monoclinic HfO₂ (P2₁/c), Ti_Hf, charge -2, spin 1, about C1 symmetry, nucleus: Ti with 7 O at 2.14 to 2.34 Å, part of the defect and with the most spin by HSE06 (remark: transition-metal guests' couplings missed their lab check; much of the isotropic part may be the PAW potential's error; the orbital term is left out, and may be large) => ⁴⁷Ti principal hyperfine coupling constant (smallest in magnitude) 34.7 MHz, principal value of A(⁴⁷Ti) with the second-largest magnitude 41.1 MHz, largest-magnitude principal value of the ⁴⁷Ti hyperfine tensor 46.0 MHz, core correction A1c to the isotropic ⁴⁷Ti HFCC 49.8 MHz
4H-SiC, Tiᵢ, 4H polytype, charge +2, spin 1, about C3v symmetry, nucleus: Ti with 6 C at 2.09 to 2.34 Å and 6 Si at 2.22 to 2.53 Å, part of the defect and with the most spin by HSE06 (remark: transition-metal guests' couplings missed their lab check; much of the isotropic part may be the PAW potential's error; the orbital term is left out, and may be large) => ⁴⁷Ti principal hyperfine coupling constant (smallest in magnitude) 17.4 MHz, principal value of A(⁴⁷Ti) with the second-largest magnitude 17.4 MHz, largest-magnitude principal value of the ⁴⁷Ti hyperfine tensor 28.0 MHz, core correction A1c to the isotropic ⁴⁷Ti HFCC 33.5 MHz